crystal, space group, theory, result
NiCo₃Y₂P₄, P4̄m2, r2SCAN + spin-orbit coupling, "orbital moments (spins along c, Y) -0.003 μB; orbital moments (spins along a, Y) -0.002 μB"
AuPt₆Rh, C2/m, r2SCAN + spin-orbit coupling, "orbital moments (spins along [−0.14 0 1], Rh) -0.007 μB; orbital moments (spins along [−0.14 0 1], Au) 0.005 μB; orbital moments (spins along b, Rh) 0.010 μB; orbital moments (spins along b, Au) 0.008 μB"
FeMn₂S₄, Imma, r2SCAN + spin-orbit coupling, "orbital moments (spins along b, Fe) 0.043 μB; orbital moments (spins along a, Fe) 0.042 μB"
IrCo₃Fe₄, P4/mmm, r2SCAN + spin-orbit coupling, "orbital moments (spins along c, Fe) 0.073 μB; orbital moments (spins along c, Ir) 0.116 μB; orbital moments (spins along a, Fe) 0.073 μB; orbital moments (spins along a, Ir) 0.116 μB"
rhombohedral chromium sesquiselenide, -, r2SCAN + spin-orbit coupling, "orbital moments (spins along c, Se) 0.009 μB; orbital moments (spins along a, Se) 0.010 μB"
chromium thiobromide, Pmmn, r2SCAN + spin-orbit coupling, "orbital moments (spins along b, Cr) -0.002 μB"
GaFeY₂C, P4/mmm, r2SCAN + spin-orbit coupling, "orbital moments (spins along b, Fe) 0.031 μB"
LiMgPdSn-type GaCoFeMn, -, r2SCAN + spin-orbit coupling, "orbital moments (spins along [110], Ga) 0.002 μB"
In₂Pd₅Mn, Fmmm, r2SCAN + spin-orbit coupling, "orbital moments (spins along c, Mn) 0.015 μB; orbital moments (spins along b, Mn) 0.016 μB"
PtRhMnHf, I4̄m2, r2SCAN + spin-orbit coupling, "orbital moments (spins along c, Mn) 0.015 μB; orbital moments (spins along c, Rh) 0.028 μB; orbital moments (spins along c, Pt) 0.030 μB; orbital moments (spins along a, Mn) 0.013 μB"
Ga₂Rh₃Fe, P4/mmm, r2SCAN + spin-orbit coupling, "orbital moments (spins along c, Fe) 0.049 μB; orbital moments (spins along a, Fe) 0.054 μB"
VCuKBr₅, C2/c, r2SCAN + spin-orbit coupling, "orbital moments (spins along [1 0 0.48], Cu) 0.018 μB; orbital moments (spins along [1 0 0.48], V) -0.029 μB"
ZnPt₂Pd₉, P4/mmm, r2SCAN + spin-orbit coupling, "orbital moments (spins along c, Pt) 0.119 μB; orbital moments (spins along a, Pt) 0.165 μB"
Pt₂Pd₂Fe, I4/mmm, r2SCAN + spin-orbit coupling, "orbital moments (spins along c, Fe) 0.059 μB; orbital moments (spins along c, Pd) 0.008 μB; orbital moments (spins along c, Pt) 0.058 μB; orbital moments (spins along a, Fe) 0.065 μB; orbital moments (spins along a, Pd) 0.003 μB; orbital moments (spins along a, Pt) 0.079 μB"
Ti4Mn3Co, Pmmm, r2SCAN + spin-orbit coupling, "orbital moments (spins along b, Co) 0.045 μB"
GaRuCoY₂, Imm2, r2SCAN + spin-orbit coupling, "orbital moments (spins along b, Ru) 0.024 μB; orbital moments (spins along b, Ga) -0.003 μB; orbital moments (spins along a, Ru) 0.024 μB; orbital moments (spins along a, Ga) 0.000 μB"
Ti2FeNiPt2Al2, P-4m2, r2SCAN + spin-orbit coupling, "orbital moments (spins along c, Fe) 0.018 μB; orbital moments (spins along a, Fe) 0.019 μB"
FeMnV₃, C2/m, r2SCAN + spin-orbit coupling, "orbital moments (spins along b, Mn) 0.009 μB; orbital moments (spins along b, Fe) 0.036 μB; orbital moments (spins along [0.01 0 1], Mn) 0.009 μB; orbital moments (spins along [0.01 0 1], Fe) 0.037 μB"
Al₅Ru₄Mn, P4/mmm, r2SCAN + spin-orbit coupling, "orbital moments (spins along c, Mn) 0.017 μB; orbital moments (spins along a, Mn) 0.020 μB"
Ga₄Cr₂Hf, I4/mmm, r2SCAN + spin-orbit coupling, "orbital moments (spins along c, Cr) 0.005 μB"
VMn3Ir12, P4/mmm, r2SCAN + spin-orbit coupling, "orbital moments (spins along c, V) -0.019 μB; orbital moments (spins along [110], V) -0.013 μB"
Ir₂RhMn, P4/mmm, r2SCAN + spin-orbit coupling, "orbital moments (spins along c, Mn) 0.047 μB"
NbFe2Pt, P4/mmm, r2SCAN + spin-orbit coupling, "orbital moments (spins along c, Nb) -0.033 μB; orbital moments (spins along c, Fe) 0.050 μB; orbital moments (spins along c, Pt) -0.003 μB; orbital moments (spins along a, Fe) 0.053 μB; orbital moments (spins along a, Pt) -0.001 μB"
CuPt₂Mn, P4/mmm, r2SCAN + spin-orbit coupling, "orbital moments (spins along c, Mn) 0.032 μB; orbital moments (spins along c, Pt) -0.003 μB; orbital moments (spins along a, Mn) 0.036 μB; orbital moments (spins along a, Pt) -0.004 μB"
ZnCoLa₂N, P4/mmm, r2SCAN + spin-orbit coupling, "orbital moments (spins along c, La) -0.005 μB; orbital moments (spins along a, La) -0.006 μB"
InPd₆Fe, P4/mmm, r2SCAN + spin-orbit coupling, "orbital moments (spins along c, Fe) 0.056 μB; orbital moments (spins along a, Fe) 0.059 μB"
Al₃CrTa₂, R3̄m, r2SCAN + spin-orbit coupling, "orbital moments (spins along [1 −1 0.15], Ta) 0.003 μB; orbital moments (spins along [1 −1 0.15], Cr) -0.012 μB; orbital moments (spins along [110], Ta) 0.009 μB; orbital moments (spins along [110], Cr) -0.020 μB"
RuCr₄V₅, P4/mmm, r2SCAN + spin-orbit coupling, "orbital moments (spins along c, Ru) 0.020 μB; orbital moments (spins along a, Ru) 0.017 μB"
MnCuSb, F-43m, r2SCAN + spin-orbit coupling, "orbital moments (spins along c, Mn) 0.027 μB; orbital moments (spins along a, Mn) 0.021 μB; orbital moments (spins along a, Sb) 0.002 μB"
Fe2Co2Al, R-3m, r2SCAN + spin-orbit coupling, "orbital moments (spins along c, Fe) 0.051 μB; orbital moments (spins along c, Al) -0.002 μB; orbital moments (spins along a, Fe) 0.048 μB; orbital moments (spins along a, Al) -0.002 μB"
MnK₂Br₄Cl₂, I4/mmm, r2SCAN + spin-orbit coupling, "orbital moments (spins along c, Br) 0.015 μB"
CrNb2S6, C2/m, r2SCAN + spin-orbit coupling, "orbital moments (spins along [0.90 0 1], Cr) -0.017 μB; orbital moments (spins along [0.90 0 1], Nb) -0.005 μB; orbital moments (spins along [−0.12 0 1], Cr) -0.011 μB; orbital moments (spins along [−0.12 0 1], Nb) -0.005 μB"